Simulation summary

Task: estimate the N12 result for a neutral vacancy on the tellurium sublattice (next to 2 Hg and 2 Zn) in ordered Mg0.4Hg0.2Zn0.4Te (space group Imm2) (30-atom cell, μ_i = μ_i(pure element)) (remark: doubtful: it includes the strain energy of another functional's geometry).
Answer: defect formation energy 1.5 eV

Task: estimate the SOGGA result for CaRh2GaSi (space group P4/nmm).
Answer: density of states within about 0.2 eV of the Fermi level 0.355 states/eV per atom

Task: estimate the GGA-PBEsol result for Mg2Au4CuSn (space group R-3m).
Answer: energy of formation -0.3 eV/atom

Q: What does rev-vdW-DF2 give for an ultrathin sheet of thallium monofluoride (space group Pbcm) (number of layers: 1)?
A: The electron affinity is 2.3 eV.

Task: estimate the HSE result for BeZn3SeTe3 (space group Cm).
Answer: lattice constant a 15.43 Å, lattice constant b 4.172 Å and lattice constant c 7.229 Å

Task: estimate the optPBE-vdW result for Sb2CuCS2 (space group Cm).
Answer: density of states within about 0.4 eV of the Fermi level 0.388 states/eV per atom

Q: What does HISS give for Au3Ag3In2 (space group Pmmm)?
A: The density of states within about 0.4 eV of the Fermi level is 0.224 states/eV per atom.

Q: What does r²SCAN give for TaTi4WRu6 (space group Imm2)?
A: The density of states within about 0.4 eV of the Fermi level is 0.777 states/eV per atom and the energy of mixing from Ta5WRu6 and Ti5WRu6 in the Immm structure is 26.58 meV/atom.